DFT results

We ran r2SCAN on Zn2NiCa (space group #63) and found that its shear modulus is 26 GPa and its Young's modulus is 67 GPa. When the (110) face of yttrium oxysulfate (Y2O2(SO4)) (space group #15) is calculated with r2SCAN+rVV10, the surface energy is 1.13 J/m². When Pt2Co (space group #166) is calculated with r2SCAN, the volume is 14.2 Å³ per atom. When Si15O8N14 (space group #36) (start: r²SCAN) is calculated with GW (G0W0 from r2SCAN), the computed band gap is 2.07 eV. We ran r2SCAN on Sn3Ir2 (space group #194) and found that its energy of formation is -0.26 eV per atom. We ran r2SCAN, against HSE06's band edges on the Cl(i) defect in Ruddlesden-Popper barium orthostannate (space group #139) and found that its defect's acceptor level, above the valence-band top is 1.73 eV and its defect's deepest level, from the nearer band edge is 1.73 eV. When Ta2Ti2Cu3NaO12 (space group #201) is calculated with r2SCAN (remark: the magnetic order is undecided), the largest atomic moment is 0.50 μB, the magnetisation is 0.11 T, the size of the spin polarisation at Fermi level is 100 % and the lead of parallel spins over the best other order is 2 meV per magnetic atom. When H2Si4C4O (space group R-3m) is calculated with r2SCAN, the density is 2.67 g/cm³, the energy above competing phases is 39 meV/atom and the cohesive energy is 5.77 eV/atom. When TaScMg2O6 (space group #146) is calculated with HSE06, the computed band gap is 6.15 eV. When Cs2S8O25 (space group P-1) is calculated with HSE06, the computed least direct gap is 6.86 eV. When the (001) surface of Mo2O3(AsO4)2 (space group P4/n) is calculated with r2SCAN+rVV10, the semilocal ionisation energy is 8.90 eV and the semilocal electron affinity is 6.61 eV. We ran r2SCAN on Zr2Tb4N5 (space group #164) and found that its energy of formation is -1.73 eV per atom. We ran HSE06 on Ba3ScZr2O8F (space group P4mm) and found that its computed least direct gap is 4.55 eV, its density is 5.92 g/cm³ and its energy above competing phases is 28 meV/atom. When the (110) surface of SnS2 (space group Pnma) is calculated with r2SCAN+rVV10, the surface energy is 0.41 J/m². We ran r2SCAN on germanium antimonide (GeSb) (space group #166) and found that its net moment is 0.00 μB per atom. We ran r2SCAN+U on the Mn3CuO7 (001) surface (space group #2) (on: cation) and found that its adsorption energy of H2O on a metal or metalloid ion is -1.00 eV, its adsorption energy of NH3 on a metal or metalloid ion is -1.34 eV and its adsorption energy of H2O on a metal or metalloid ion less that of NH3 is 0.34 eV. When RbBa3TaO6 (space group R-3c) is calculated with r2SCAN, Reuss's bound at 300 K, the Reuss bulk modulus at 300 K by r2SCAN is 66.0 GPa. We ran r2SCAN+rVV10 on the (100) surface of perovskite YGaO3 (space group Pnma) and found that its surface energy is 1.79 J/m². We ran r2SCAN on TbNaS2 (space group #166) and found that its shear modulus is 33 GPa and its Young's modulus is 82 GPa. We ran r2SCAN+rVV10 on the Bi4IrMn (001) surface (space group #18) and found that its work function is 4.36 eV. When Ti9Ta3Pd16 (space group P4/mmm) is calculated with r2SCAN, the lead of parallel spins over the best other order is -71 meV per magnetic atom. We ran HSE06 on CuAu-ordered GaAlN2 (space group P-4m2) and found that its computed least direct gap is 4.18 eV, its computed band gap with spin-orbit coupling is 4.17 eV, its density is 4.76 g/cm³ and its energy above competing phases is 19 meV/atom. We ran r2SCAN on the TaLiO2 (131) surface (space group #8) (remark: may be polar) and found that its surface energy is 1.02 J/m². We ran r2SCANh on Ga2Zn21Mg5Se28 (space group #8) and found that its computed band gap is 1.01 eV.